Formula	Case	Method	Shortest Mg-Mg distance in the cluster [Å]	Shortest distance to a surface Si atom [Å]	net Bader charge of the cluster [e]	net Hirshfeld spin moment of the cluster [μB]	Adhesion energy relative to the free cluster frozen in its supported geometry (positive = bound) [eV]
Mg_4 on bare CoSi₂(111) terminated by a Si-Co-Si trilayer	lowest flat-lying form	r2SCAN+rVV10	3.79	2.58	5.88	0.0	10.79